Q: What does ωB97M-V/C-PCM//B3LYP-D4 give for the aqueous oxidation of the Si-Sb bond of Si(OH)3-SbH2 (a cluster model of antimony-doped silicon) by H2O2 (reactants plus 3 explicit H2O, etchant conc. 1 M, multistep oxidative route) (remark: this method missed its lab check; in ωB97M-V/SMD it lies below a neighboring minimum, so is no barrier from that side)?
A: The Gibbs free energy of the first transition state (Si-O bond formation and H transfer) relative to the separated reactants at 25 °C is 72.9 kJ mol⁻¹.